compound & symmetry & system & functional & remark & result \\
\hline
Li2MgCdBi2 & P-4m2 & - & r2SCAN meta-GGA & - & modulus of rigidity (Hill average) 22.63 GPa; E_VRH 56.08 GPa; c11 69.20 GPa; c12 15.01 GPa; c13 23.70 GPa \\
K2ScH5 & P4/mmm & on the lattice of K2AlH5 & DFT (PBEsol) & - & modulus of rigidity (Hill average) 15.42 GPa; E_VRH 40.14 GPa; c11 52.51 GPa; c12 10.67 GPa; c13 21.65 GPa \\
FeCo9Ni2 & P3m1 & - & PET-OMat-S (machine-learned potential) & - & modulus of rigidity (Hill average) 84.98 GPa; E_VRH 215.3 GPa; c11 285.7 GPa; c12 114.0 GPa; c13 68.56 GPa; c33 312.5 GPa \\
IrNi5 & Cmmm, No. 65 & - & SevenNet-0 (machine-learned potential) & - & modulus of rigidity (Hill average) 70.41 GPa; E_VRH 192.5 GPa; Poisson's ratio (Voigt–Reuss–Hill average) 0.367; polycrystalline longitudinal elastic wave velocity vl 5.348 km/s; S-wave velocity of the polycrystalline material 2.453 km/s; ΘD (elastic) 364.7 K \\
BaCuPTe4 & I-4 & - & r2SCAN meta-GGA & - & modulus of rigidity (Hill average) 7.94 GPa; E_VRH 21.44 GPa; c11 40.38 GPa; c12 19.10 GPa; c13 20.58 GPa \\
Ca5Bi2O2 & P4/mmm & - & SevenNet-0 (machine-learned potential) & - & modulus of rigidity (Hill average) 23.34 GPa; E_VRH 60.35 GPa; c11 71.13 GPa; c12 48.41 GPa; c13 29.97 GPa; c33 78.64 GPa \\
Al4Ti3O12 & R-3 & - & MACE-MPA-0 (machine-learned potential) & - & modulus of rigidity (Hill average) 117.0 GPa; E_VRH 298.6 GPa; c11 392.6 GPa; c12 166.1 GPa; c13 139.4 GPa; c33 333.9 GPa \\
Pt2ZnAl2 & P-3m1 & at 8 GPa & PET-MAD-S 1.6 (machine-learned potential) & - & modulus of rigidity (Hill average) 70.34 GPa; E_VRH 186.4 GPa; c11 259.2 GPa; c12 139.4 GPa; c13 124.2 GPa; c33 304.9 GPa \\
In2Ga3P4As & Cm, No. 8 & - & MACE-MPA-0 (machine-learned potential) & - & modulus of rigidity (Hill average) 34.98 GPa; E_VRH 90.14 GPa; Poisson's ratio (Voigt–Reuss–Hill average) 0.289; HV (empirical estimate) 5.281 GPa; polycrystalline longitudinal elastic wave velocity vl 5.126 km/s; S-wave velocity of the polycrystalline material 2.795 km/s \\
Ag2CdGeSSe3 & Aem2, No. 39 & - & PET-OMAD-S (machine-learned potential) & - & modulus of rigidity (Hill average) 14.56 GPa; E_VRH 40.19 GPa; highest Gamma-point phonon wavenumber of the calculated cell 339.1 1/cm; energy difference ΔE with respect to the Cm ordered configuration 0.443 meV/atom; Poisson's ratio (Voigt–Reuss–Hill average) 0.380; polycrystalline longitudinal elastic wave velocity vl 3.659 km/s \\
AgSn2Se3 & C2/c, No. 15 & - & MACE-MPA-0 (machine-learned potential) & - & modulus of rigidity (Hill average) 18.88 GPa; E_VRH 50.49 GPa; highest Gamma-point phonon wavenumber of the calculated cell 139.9 1/cm; energy difference ΔE with respect to the Immm ordered configuration -0.513 meV/atom; Poisson's ratio (Voigt–Reuss–Hill average) 0.337; polycrystalline longitudinal elastic wave velocity vl 3.444 km/s \\
CrFe4Rh & F-43m, No. 216 & - & r2SCAN meta-GGA & doubtful & modulus of rigidity (Hill average) 84.14 GPa; E_VRH 218.6 GPa; c11 291.7 GPa; c12 126.2 GPa; c44 85.08 GPa; orbital part of the moment on the most strongly magnetic element -0.036 μB \\
LuInCl2Br4 & C2, No. 5 & - & SevenNet-l3i5+D3(BJ) (machine-learned potential) & - & modulus of rigidity (Hill average) 6.33 GPa; E_VRH 16.32 GPa; Poisson's ratio (Voigt–Reuss–Hill average) 0.290 \\
Mg3Pt3Zn2 & Immm, No. 71 & - & SevenNet-0 (machine-learned potential) & - & modulus of rigidity (Hill average) 26.66 GPa; E_VRH 74.37 GPa; Poisson's ratio (Voigt–Reuss–Hill average) 0.395; polycrystalline longitudinal elastic wave velocity vl 3.826 km/s; S-wave velocity of the polycrystalline material 1.594 km/s; ΘD (elastic) 214.8 K \\
Zr4C2AsSe & P-6m2 & - & MACE-MPA-0 (machine-learned potential) & - & modulus of rigidity (Hill average) 84.83 GPa; E_VRH 213.8 GPa; c11 247.9 GPa; c12 79.46 GPa; c13 108.5 GPa; c33 251.8 GPa \\
ScIn3N4 & P-43m, No. 215 & - & PET-MAD-S 1.6 (machine-learned potential) & - & modulus of rigidity (Hill average) 51.46 GPa; E_VRH 137.0 GPa; c11 171.3 GPa; c12 117.1 GPa; c44 78.90 GPa; Poisson's ratio (Voigt–Reuss–Hill average) 0.331 \\